Calculated properties

With HSE, we obtain for a near-interface Si_C defect in SiO2/4H-SiC(1-100) (site coordinated to 4 Si in the 4H-SiC layer, at a distance of 2.1 Å from interface 2) (remark: one site in one model; a metastable level; includes a wider rearrangement of the stack; its rebonding leaves an atom further out short of a bond; not converged with the cell's size; its depth differs with its charge; this method missed its lab check) a transition level above valence band of 4H-SiC (+4/+3) of 0.31 eV, a transition level below conduction band of 4H-SiC (+4/+3) of 2.83 eV, a transition level above valence band of amorphous SiO2 (+4/+3) of 2.80 eV and a transition level below conduction band of amorphous SiO2 (+4/+3) of 4.67 eV.